Computed values

At the r2SCAN+D4 level, gold indium selenide (AuIn5Se8) (F-43m) shows a DOS near E_F (about ±0.4 eV) of 0.245 states/eV per atom.

At the MS2 level, A7 Sb (R-3m before relaxation) (remark: doubtful) shows a DOS near E_F (about ±0.4 eV) of 0.196 states/eV per atom.

According to DFT (PBE), As2AlB3N6 (P3m1) (under 8 GPa) has a DOS near E_F (about ±0.4 eV) of 0.177 states/eV per atom.

According to DFT (PBEsol), Mo6PtAl intermetallic (P-4m2) (uniaxially strained by -1.5% along [100]) has a DOS near E_F (about ±0.4 eV) of 0.731 states/eV per atom, a ΔE vs. the undeformed cell of 4.776 meV atom⁻¹ and a stress along the uniaxial loading direction (positive for tension) of -6.680 GPa.

According to DFT (r2SCAN), Pt2AgCuAl12 intermetallic (P3m1) (under 20 GPa) has a DOS near E_F (about ±0.4 eV) of 0.300 states/eV per atom.

According to RPBE, lanthanum ruthenium indium silicide (La2Ru6InSi3) (Pmm2) (uniaxially strained by -1.5% along [001]) has a DOS near E_F (about ±0.4 eV) of 0.817 states/eV per atom.

According to DFT (PBEsol), HfTiTa2Si8 (Pm) (-2.4% biaxial strain in the (001) plane) has a DOS near E_F (about ±0.4 eV) of 0.400 states/eV per atom.

At the DFT (PBE) level, Sn (Pm-3m) (remark: doubtful) shows a DOS near E_F (about ±0.4 eV) of 0.578 states/eV per atom.

At the rev-vdW-DF2 level, hafnium molybdenum selenide (HfMoSe4) (P-3m1) ((0001) in-plane biaxial strain of +0.75%) shows a DOS near E_F (about ±0.4 eV) of 0.177 states/eV per atom.

According to vdW-DF2, TaRuCN (P-6) has a DOS near E_F (about ±0.4 eV) of 0.594 states/eV per atom.

At the DFT (LDA) level, tungsten molybdenum nitride (W5Mo2N7) (P-6m2) (+3% [0001]/[11-20] shear strain) shows a DOS near E_F (about ±0.4 eV) of 0.518 states/eV per atom.

According to DFT (PBEsol), IrNiCuAl3 intermetallic (Cmcm) (lattice fixed to that of CoNiCuAl3) has a DOS near E_F (about ±0.4 eV) of 0.364 states/eV per atom.